formula; case; method; remark; result
gaseous tBuF; name: tert-butyl fluoride; B2GP-PLYP-D3(BJ)//ωB97X-D3(BJ); -; "vertical ionization energy 11.54 eV; adiabatic ionization energy 10.41 eV"
gaseous VCl3(NMe2); name: trichloro(dimethylamido)vanadium; PBE0-D3(BJ)//ωB97X-D3(BJ); not checked against measurements; "vertical ionization energy 8.58 eV; vertical electron affinity 2.30 eV; adiabatic electron affinity 2.83 eV; vertical photodetachment energy of the anion 3.23 eV"
gaseous Ge(NHMe)4; name: tetrakis(methylamino)germane; ωB97M-V//ωB97X-D3(BJ); not checked against measurements; "vertical ionization energy 8.27 eV; adiabatic ionization energy 7.71 eV"
gaseous TaEtCl3; name: trichloro(ethyl)tantalum; PBE0-D3(BJ)//ωB97X-D3(BJ); not checked against measurements; "vertical ionization energy 7.11 eV; adiabatic IE with rearrangement upon ionization 6.62 eV; vertical electron affinity 1.10 eV"
gaseous TeH(tBu); name: (tert-butyl)hydridotellurium; r2SCAN-D4//ωB97X-D3(BJ); not checked against measurements; "vertical ionization energy 7.94 eV; adiabatic ionization energy 7.87 eV; AEA (anion consists of loosely bound fragments) 0.47 eV; vertical detachment energy of the anion (weakly bound fragments) 1.99 eV"
gaseous GaO; name: gallium monoxide; r2SCAN-D4//ωB97X-D3(BJ); not checked against measurements; "vertical ionization energy 10.15 eV; adiabatic ionization energy 9.96 eV; vertical electron affinity 2.45 eV; vertical photodetachment energy of the anion 2.45 eV"
gaseous InH3(OH2); name: aquatrihydridoindium; B2GP-PLYP-D3(BJ)//ωB97X-D3(BJ); not checked against measurements; "vertical ionization energy 9.85 eV; adiabatic ionisation energy (cation relaxes to weakly associated fragments) 8.68 eV; AEA (anion consists of loosely bound fragments) 0.43 eV; vertical detachment energy of the anion (weakly bound fragments) 1.61 eV"
gaseous Ta(NEtMe); name: (ethylmethylamido)tantalum; B2GP-PLYP-D3(BJ)//ωB97X-D3(BJ); "not checked against measurements; spin-contaminated; not a one-electron transition, so may not be a spectrum's first strong band"; vertical ionization energy 6.50 eV
gaseous NbO(OMe); name: methoxooxoniobium; PBE0-D3(BJ)//ωB97X-D3(BJ); not checked against measurements; "vertical ionization energy 7.23 eV; adiabatic ionization energy 6.99 eV; vertical electron affinity 0.81 eV"
gaseous MoO2(Me-amd)2; name: bis(N,N'-dimethylacetamidinato)dioxomolybdenum; PBE0-D3(BJ)//ωB97X-D3(BJ); not checked against measurements; "vertical ionization energy 7.51 eV; adiabatic ionization energy 7.23 eV; adiabatic electron affinity EA_ad (anion undergoes rearrangement) 0.87 eV; vertical electron detachment energy of the rearranged anion 1.73 eV"
gaseous TiCl3(NH2); name: amidotrichlorotitanium; r2SCAN-D4//ωB97X-D3(BJ); not checked against measurements; "vertical ionization energy 10.07 eV; adiabatic ionization energy 9.63 eV; vertical electron affinity 1.33 eV; adiabatic electron affinity 1.86 eV; vertical photodetachment energy of the anion 2.21 eV"
gaseous RhCp(CO)(SMe2); name: carbonyl(cyclopentadienyl)(dimethyl sulfide)rhodium; r2SCAN-D4//ωB97X-D3(BJ); not checked against measurements; "vertical ionization energy 6.56 eV; adiabatic ionization energy 6.38 eV; adiabatic electron affinity 0.13 eV; vertical photodetachment energy of the anion 0.85 eV"